First-principles data

[r²SCAN+rVV10] OH-terminated amorphous HfO2 (6.7 OH nm⁻²), reaction O-H* + HfI4 → O-HfI3* + HI at a full inhibitor layer of ethanol (bound by EtOH + OH* → C2H5O* + H2O; 5.9 per nm²), supercell area of 1.19 nm² (remark: an unconfirmed saddle; one patch of a glass that a learned potential made): Bader charge of the reacting O atom at the transition state = -1.32 e, Bader charge of the reacting H atom at the transition state = 0.13 e, Bader charge of the reacting Hf atom at the transition state = 2.43 e, Bader charge of the reacting I atom at the transition state = -0.14 e
[r²SCAN+rVV10] OH-terminated amorphous SiO2 (4.1 OH nm⁻²), reaction O-H* + InCp → O-In* + CpH (InCp = (cyclopentadienyl)indium) at a full inhibitor layer of (dimethylamino)trimethylsilane (bound by SiMe3(NMe2) + H* → SiC3H9* + C2H7N; 2.8 per nm²), less one molecule per cell,, supercell area of 1.45 nm² (remark: one patch of a glass that a learned potential made; the slab has a lower form): Bader charge of the reacting O atom at the transition state = -1.48 e, Bader charge of the reacting H atom at the transition state = 0.45 e, Bader charge of the reacting In atom at the transition state = 0.73 e, Bader charge of the reacting C atom at the transition state = -0.20 e
[r²SCAN+rVV10] OH-terminated amorphous Al2O3 (7.2 OH nm⁻²), reaction O-H* + Mo(MeCp)(CO)2(NO) → O-Mo(CO)2(NO)* + MeCpH (Mo(MeCp)(CO)2(NO) = dicarbonyl(methylcyclopentadienyl)(nitrosyl)molybdenum) at a full inhibitor layer of acetic acid (bound by AcOH + OH* → C2H3O2* + H2O; 5.4 per nm²), less one molecule per cell,, supercell area of 1.11 nm² (remark: an unconfirmed saddle; one patch of a glass that a learned potential made; the reference layer relaxed to a lower form; the slab has a lower form): Bader charge of the reacting O atom at the transition state = -1.44 e, Bader charge of the reacting H atom at the transition state = 0.41 e, Bader charge of the reacting Mo atom at the transition state = 1.77 e, Bader charge of the reacting C atom at the transition state = -0.21 e
[r²SCAN+rVV10] TiN(111) covered by a complete O layer continuing the N sublattice, with H on one third of the O atoms, reaction O-H* + Ru(chd)(CO)3 → O-Ru(CO)3(chd·H)* (Ru(chd)(CO)3 = tricarbonyl(1,3-cyclohexadiene)ruthenium), supercell area of 0.93 nm²: Bader charge of the reacting O atom at the transition state = -1.29 e, Bader charge of the reacting H atom at the transition state = 0.41 e, Bader charge of the reacting Ru atom at the transition state = 0.92 e, Bader charge of the reacting C atom at the transition state = -0.30 e
[r²SCAN+rVV10] model native oxide of Cu: Cu2O(100), bridging OH coverage 5.6 per nm², reaction O-H* + Ru(EtCp)(NC4H4) → O-Ru(EtCp)* + pyrrole (Ru(EtCp)(NC4H4) = (ethylcyclopentadienyl)(pyrrolyl)ruthenium), supercell area of 1.43 nm²: Bader charge of the reacting O atom at the transition state = -1.14 e, Bader charge of the reacting H atom at the transition state = 0.52 e, Bader charge of the reacting Ru atom at the transition state = 0.78 e, Bader charge of the reacting N atom at the transition state = -1.19 e
[r²SCAN+rVV10] OH-terminated amorphous TiO2 (4.1 OH nm⁻²), reaction O-[C4H12NSi]* + TiCl4 → O-TiCl3* + [C4H12NSi]Cl* at a full inhibitor layer of bis(dimethylamino)dimethylsilane (bound by SiMe2(NMe2)2 + H* → SiC4H12N* + C2H7N; 2.0 per nm²), less one molecule per cell,, supercell area of 1.46 nm² (remark: one patch of a glass that a learned potential made): Bader charge of the reacting O atom at the transition state = -1.28 e, Bader charge of the reacting Si atom at the transition state = 2.98 e, Bader charge of the reacting Ti atom at the transition state = 2.12 e, Bader charge of the reacting Cl atom at the transition state = -0.70 e
[r²SCAN+rVV10] clean Mo(110), reaction MoO2Cl2 → MoOCl2* + O* at a full inhibitor layer of butylamine (bound by BuNH2 → C4H10N* + ½ H2; 5.9 per nm²), less one molecule per cell,, supercell area of 1.54 nm²: Bader charge of the reacting O atom at the transition state = -1.11 e
[r²SCAN+rVV10] hydroxylated m-ZrO2(-111) with 4.5 bridging OH/nm², reaction Ru(chd)(CO)3 → Ru(chd)(CO)2* + CO (Ru(chd)(CO)3 = tricarbonyl(1,3-cyclohexadiene)ruthenium), supercell area of 1.33 nm²: Bader charge of the reacting O atom at the transition state = -1.25 e, Bader charge of the reacting Ru atom at the transition state = 0.87 e, Bader charge of the reacting C atom at the transition state = 0.98 e
[r²SCAN+rVV10] GaN(0001) surface with 3/4 ML OH and 1/4 ML H2O atop the surface Ga atoms, etch step *Ga + *OH + HF(g) → *Ga-F + H2O(g) (HF turning OH into H2O), cell area 1.05 nm² (remark: the polar slab has an unscreened field; the saddle covers only a later part of the step; the surface is metastable, as it has a lower form): Bader charge of the reacting O atom at the transition state = -1.28 e, Bader charge of the reacting F atom at the transition state = -0.82 e, Bader charge of the reacting H atom at the transition state = 0.67 e
[r²SCAN+rVV10] non-crystalline RuO2 skin on Ru(0001) carrying 3.8 OH groups per nm² (native oxide of ruthenium, modelled), reaction O-H* + HfCl4 → O-HfCl3* + HCl at a full inhibitor layer of acetylacetone (enol) (bound by Hacac + OH* → C5H7O2* + H2O; 2.5 per nm²), less one molecule per cell,, supercell area of 1.57 nm² (remark: an unconfirmed saddle; one patch of a glass that a learned potential made): Bader charge of the reacting O atom at the transition state = -1.12 e, Bader charge of the reacting H atom at the transition state = 0.36 e, Bader charge of the reacting Hf atom at the transition state = 2.56 e, Bader charge of the reacting Cl atom at the transition state = -0.27 e
[r²SCAN+rVV10] Pt(111) with 3.7 O per nm² on its terrace, etch step *PtO + *O → PtO2(g) (the Pt is an adatom, and takes O from the terrace), 1.07 nm² cell (remark: its electronic state is in doubt): Bader charge of the reacting O atom at the transition state = -0.72 e